| compound | space group | system | theory | remark | result |
|---|---|---|---|---|---|
| Sr3MoO6 | P21/c, monoclinic | point defect Mo_Sr, site 2a at 0 0 0, in the growth that favours it most | r2SCAN with HSE06 band edges | further charges may be stable | E_f(q = +5, EF = E_VBM) -13.71 eV; E_f(q = +4, EF = E_VBM) -12.53 eV; E_f(q = +3, EF = E_VBM) -9.57 eV |
| La2Ag2O2TeSe | P4mm, tetragonal | - | r2SCAN with HSE06 band edges | - | p-type Fermi-level pinning energy relative to the valence band maximum -0.44 eV; n-type doping limit (E_CBM − EF) 1.17 eV |
| zinc-blende ZnS | F-43m | Al on Zn's site next to Cl on S's site | HSE06 | Al_Zn–Cl_S(+2) is lower with its parts further apart | defect magnetic moment μ in the q = +2 state 0 Bohr magnetons |
| luzonite Ga0.75Al0.25As | - | point defect As_i | HSE06 | further charges may be stable | (+/−) charge transition level above the VBM 1.01 eV; (+/−) charge transition level below the CBM 0.65 eV |